{"formula": "Cu2CdSiTe2S2", "sg": "Fmm2", "case": "gap: HSE06, wavelength: 589, thickness: 500", "xc": "r2SCAN with independent particles and HSE06's gap, where absorption reaches 1 per μm", "remark": "by direct transitions alone, 0.37 eV above the indirect gap", "optical absorption edge taken at α = 1 μm⁻¹ [eV]": 1.56}
{"formula": "CuMg2AlSe4", "sg": "I-4", "case": "temperature: 300", "xc": "r2SCAN+rVV10", "c-axis κ_lat at room temperature from first-principles Boltzmann transport (r²SCAN) [W/mK]": 6.09, "ΔκL/κL from natural to isotopically pure composition (r2SCAN+vdW, 300 K) [%]": 1.8}
{"formula": "RaGe4O9", "sg": "P321", "xc": "Boltzmann equation in the hybrid HSE06", "wave-like tunneling fraction of κL at room temperature from the Boltzmann transport equation with HSE06 [%]": 14.49, "mean fractional phonon linewidth ⟨Γ/ω⟩ at room temperature from HSE06 [%]": 1.3}
{"formula": "In6MoO12", "sg": "R-3", "case": "(0001) face", "xc": "DFT (r2SCAN)", "surface energy [J/m2]": 0.72}
{"formula": "CuNiO2", "sg": "C2/m", "xc": "r2SCAN+U", "remark": "without LO-TO splitting", "highest Γ-point phonon frequency [1/cm]": 572}
{"formula": "Ga4Sb3As", "sg": "R3m", "xc": "r2SCAN+rVV10", "total magnetic moment per atom [μB/atom]": 0.00}
{"formula": "ZrTe4", "sg": "P21/m", "case": "(201) face", "xc": "r2SCAN+rVV10", "surface energy [J/m2]": 0.25}
{"formula": "LaNb8O14", "sg": "Pbam", "xc": "DFT (r2SCAN)", "formation enthalpy [eV per atom]": -2.78}
{"formula": "Dy2(CN2)3", "sg": "C2/m", "xc": "hybrid DFT (HSE06)", "remark": "4f levels left out", "theoretical band-gap energy [eV]": 3.54}
{"formula": "BeCdGe2As4", "sg": "I-4", "xc": "Boltzmann equation in r2SCAN", "r2SCAN BTE coherent share of κ_lat at room temperature [%]": 0.32, "ratio of largest to smallest principal lattice thermal conductivity at room temperature from the phonon Boltzmann equation at the r²SCAN level": 1.25, "smallest principal value of the lattice thermal conductivity tensor at room temperature from the Boltzmann transport equation with r²SCAN [W/mK]": 12.10, "mean fractional phonon linewidth at room temperature from r²SCAN Boltzmann transport calculations [%]": 0.56, "isotropic average of the lattice thermal conductivity at room temperature at the r2SCAN level [W/mK]": 14.2}
{"formula": "CoTi3Se6", "sg": "R-3", "xc": "DFT (r2SCAN)", "formation enthalpy [eV per atom]": -1.17}
{"formula": "Pt2Cu3", "sg": "R-3m", "xc": "DFT (r2SCAN)", "mass per unit volume [g/cc]": 14.56, "energy above the lowest-energy combination of other phases [meV atom⁻¹]": 34, "cohesive energy (E_coh) [eV per atom]": 4.74, "DOS at the Fermi level [per eV per atom]": 0.36}
{"formula": "Zr4CoAg", "sg": "P4/mmm", "xc": "DFT (r2SCAN)", "rigidity modulus [GPa]": 53, "modulus of elasticity [GPa]": 136}
{"formula": "Cd3(TeO3)2Cl2", "sg": "C2/m", "xc": "r2SCAN+D4", "formation enthalpy [eV per atom]": -1.27}
{"formula": "HoScO3", "sg": "Pnma", "xc": "the Bethe-Salpeter equation (on r2SCAN's bands)", "Bethe-Salpeter binding energy Eb of the first singlet exciton [eV]": 0.751, "energy of the lowest singlet exciton relative to the lowest triplet [meV]": 57.3, "f_osc (first bright exciton, optimal polarization) [per nm³]": 4.34, "total oscillator strength of the lowest bright exciton [per nm³]": 1.45, "offset above S1 of the lowest singlet exciton that is not optically dark [meV]": 0.000, "E(first bright exciton) − E(S1) [meV]": 0.000}
{"formula": "Cd6PdO8", "sg": "Fm-3m", "case": "(111) face", "xc": "DFT (r2SCAN)", "remark": "may be polar", "surface energy [J/m2]": 1.44}
{"formula": "ZrMoN", "sg": "P-62m", "xc": "r2SCAN with the coupling to phonons", "γ (r2SCAN, with SOC correction if any) [mJ/(mol K²)]": 3.98}
{"formula": "chalcopyrite BeSiSb2", "xc": "HSE06+D3", "total magnetic moment per atom [μB/atom]": 0.00}
{"formula": "Zr6Cu16Al7", "sg": "Fm-3m", "xc": "DFT (r2SCAN)", "average volume per atom [Å3/atom]": 14.4}
{"formula": "MgHgZn2S4", "sg": "I-42m", "xc": "Boltzmann equation in r2SCAN", "r2SCAN BTE coherent share of κ_lat at room temperature [%]": 3.44, "ratio of largest to smallest principal lattice thermal conductivity at room temperature from the phonon Boltzmann equation at the r²SCAN level": 1.38, "smallest principal value of the lattice thermal conductivity tensor at room temperature from the Boltzmann transport equation with r²SCAN [W/mK]": 2.82, "mean fractional phonon linewidth at room temperature from r²SCAN Boltzmann transport calculations [%]": 1.82, "average κL at room temperature (BTE, r2SCAN) [W/mK]": 3.53, "isotropically averaged lattice contribution to the thermal conductivity for a crystallite size of 20 nm at room temperature (DFT, r2SCAN) [W/mK]": 1.31}
{"formula": "Mg2Ga2SeS4", "sg": "P-3m1", "xc": "r2SCAN+rVV10", "total magnetic moment per atom [μB/atom]": 0.00}
{"formula": "La3Cu2", "sg": "C2/m", "xc": "DFT (r2SCAN)", "remark": "the magnetic order is undecided", "largest atom-resolved magnetic moment [μB]": 0.15, "magnetization [T]": 0.00, "magnitude of the spin polarization at the Fermi level [%]": 0.00, "magnetic energy difference ΔE = E_other − EFM (lowest-energy other order) [meV per magnetic atom]": 3}
{"formula": "InNb3O9", "sg": "P21", "xc": "hybrid DFT (HSE06)", "theoretical band-gap energy [eV]": 4.29}
{"formula": "TlIBr", "sg": "Pnna", "xc": "r2SCAN+rVV10", "total magnetic moment per atom [μB/atom]": 0.00}
{"formula": "N", "sg": "P42/mnm", "xc": "DFT (r2SCAN)", "N EFG Vzz [10²¹ V/m²]": -11.27, "nitrogen quadrupole asymmetry parameter": 0.00, "¹⁴N NQR frequency ν_+ [MHz]": 4.177}
{"formula": "zinc-blende GaP", "sg": "F-43m", "xc": "ensemble Monte Carlo (on r2SCAN's valleys corrected by HSE06)", "electron drift velocity under an applied field of 100 kV/cm [10⁷ cm/s]": 0.90}
{"formula": "Y12Co6Bi", "sg": "Im-3", "xc": "DFT (r2SCAN)", "hyperbolic bandwidth [eV]": 0.00, "chroma √(a*² + b*²)": 2, "lightness in CIE L*a*b* colour space": 77, "redness (a*)": 0.00, "color coordinate b*": -2, "smallest principal value of ħω_p [eV]": 1.17}
{"formula": "Mg2CdSe3", "sg": "Cc", "xc": "G0W0 from r2SCAN (with r2SCAN's spin-orbit coupling added)", "theoretical G0W0+SOC direct band gap [eV]": 3.40, "theoretical direct QP gap minus fundamental QP gap (G_0W_0, SOC included) [eV]": 0.00}
{"formula": "ZrGe2O6", "sg": "P-31m", "xc": "DFT (r2SCAN)", "theoretical band-gap energy [eV]": 4.12}
{"formula": "tetragonal Mo5Si3", "case": "(210) face", "xc": "DFT (r2SCAN)", "workfunction [eV]": 4.51}
{"formula": "CdClF", "sg": "P4/nmm", "xc": "r2SCAN+D4", "formation enthalpy [eV per atom]": -1.90}
{"formula": "InSb2Te4", "sg": "R-3m", "xc": "isotropic Eliashberg theory in r2SCAN", "isotropic Eliashberg Tc (r2SCAN) [K]": 6.1}